Calculated properties

formula; space group; theory; result
Mo2Pd3Pt; Pmm2; r²SCAN; "elastic constant C44 155 GPa; elastic constant C55 72.7 GPa; elastic constant C66 148 GPa"
rhombohedral PtTe2; R-3m, #166; r²SCAN+rVV10; "energy width ΔE of the hyperbolic window 0.00 eV; mean imaginary part of the interband dielectric function from 800 to 2500 nm 15"
orthorhombic B4FeW3; Pmm2, #25; r²SCAN; formation enthalpy -0.33 eV atom⁻¹
tetragonal Au3La2MgSn4; P-4m2, #115; r²SCAN; "absorptive part of the interband relative permittivity at 0.5 eV 31; absorptive part of the interband relative permittivity at 0.75 eV 33; absorptive part of the interband relative permittivity at 1 eV 26; absorptive part of the interband relative permittivity at 1.25 eV 26; absorptive part of the interband relative permittivity at 1.5 eV 23; absorptive part of the interband relative permittivity at 2 eV 22"
LiTlPaTe3; P21/m; HSE; calculated bandgap 1.95 eV
monoclinic Bi3CmS6; P21/m, #11; HSE; calculated bandgap 1.86 eV
SrSnS2; Pmc21; r²SCAN+rVV10; "energy above the hull (EAH) 18 meV per atom; E_coh per atom 4.38 eV atom⁻¹; crystallographic density Dx 4.47 g/cm³; energy of formation including the spin-orbit interaction -1.490 eV atom⁻¹"
orthorhombic Ca7InN4; Pbam, #55; r²SCAN; DOS(EF) 0.11 per eV per atom
monoclinic PrRb3Sm2Te6; C2/m, #12; r²SCAN+rVV10 shifted to the HSE06 gap; "RI (λ = 589 nm, ⊥ ab plane) 2.60; b-axis refractive index at 589 nm 2.91; index of refraction along a at a wavelength of 589 nm 2.91"
hexagonal AsMn3O8; P63mc, #186; r²SCAN+U; "Mn 3d contribution to N(EF) in states per eV per Mn atom 0.40; As 4s contribution to N(EF) in states per eV per As atom 0.016; As 4p contribution to N(EF) in states per eV per As atom 0.045; O 2p contribution to N(EF) in states per eV per O atom 0.15"
tetragonal CuNi2Ru; P4/mmm, #123; r²SCAN; magnetic moment 0.27 μB/atom
TaCo; P63/mmc; r²SCAN; "mean Bader atomic volume of tantalum 14.7 Å^3; mean Bader atomic volume of cobalt 13.1 Å^3"
tetragonal Ba2Bi3Pd4Pt; P-4m2, #115; r²SCAN+rVV10; "EFG Vzz (Ba) 1.50 ×10²¹ V/m²; EFG asymmetry (Ba) 0.83; absolute value of eQV_zz/h at the barium nucleus 8.56 MHz; max. NQR freq. (Ba) 4.75 MHz"
rhombohedral CdHg4Li2Mg; R-3m, #166; r²SCAN; "energy width ΔE of the hyperbolic window 0.00 eV; mean imaginary part of the interband dielectric function from 800 to 2500 nm 44"
MnNi2ZnN; P4/mmm; r²SCAN; "elastic constant C11 310 GPa; elastic constant C12 127 GPa; elastic constant C13 97.2 GPa; elastic constant C33 378 GPa; elastic constant C44 55.2 GPa; elastic constant C66 63.7 GPa"
orthorhombic Cu3La4Pd; Pmm2, #25; r²SCAN; "La 5d orbital occupancy per atom 2.3; occupied La 5d band center relative to the Fermi level -1.76 eV; La 4f orbital occupancy per atom 0.1; occupied La 4f band center relative to the Fermi level -1.72 eV; Pd 4d orbital occupancy per atom 9.2; occupied Pd 4d band center relative to the Fermi level -3.41 eV"